DFT results

## mercury tin nitride (HgSnN$_2$) in R3m, uniaxially strained by +2.4% along [11$\bar{2}$0]
revPBE results
mean density of states in a window of roughly ±0.2 eV centred on E$_F$: 0.237 states/eV per atom
mean magnitude of the group velocity on the Fermi surface: 1.826 10⁵ m/s
energy difference ΔE with respect to the unstrained lattice: 1.644 meV atom⁻¹
σ (uniaxial, tension positive): 1.370 GPa

## SnGe$_3$Se$_4$ in Pm, under +1.12% shear between [010] and [001]
LAK results
electron band mass: 0.24 mₑ

## indium gallium arsenide (InGaAs$_2$) in P3m1, under biaxial strain of +1.5% in the (11$\bar{2}$0) plane
PET-MAD-S 1.6 (machine-learned potential) results
minimum optical phonon frequency ω$_{min}$ at the Γ point (imaginary modes negative): 55.79 1/cm

## TiCuAl2 in Imm2, +3% uniaxial strain along [010]
DFT-PBE results
maximum first-shell Cu–neighbour separation r$_{max}$: 2.980 angstrom